- BaInGa2Ge(100) slab (space group C2), 4.8 Å slab: AM05 E_vac − EF 3.37 eV
- Ti5Si(100) slab (space group Cmmm), 5.9 Å slab: r2SCAN+rVV10 E_vac − EF 3.98 eV
- Ni4Zn3Ge (space group I4/mmm), (100) surface, 3.8 Å film: hybrid DFT (HSE06) E_vac − EF 4.36 eV
- YNiSiN (space group P4/nmm), (100) surface, 5.4 Å film: r2SCAN+rVV10 E_vac − EF 3.52 eV
- IrCu3(10-10) slab (space group P63/mmc), 13.4 Å slab: DFT (r2SCAN) E_vac − EF 5.12 eV
- Nb4Rh(11-20) slab (space group R-3m), 9.1 Å slab: rev-vdW-DF2 E_vac − EF 4.64 eV
- Ir3Rh3Pt(10-11) slab (space group R-3), 11.2 Å slab: r2SCAN+SOC E_vac − EF 4.84 eV
- Ru2IrO6, (0001) film, about 8 Å thick ({111} on the underlying cubic axes), with Se for the outermost O: hybrid DFT (HSE06) (remark: doubtful: the cells may be in different spin or electronic states, so their differences needn't come from the stated change) E_vac − EF 5.31 eV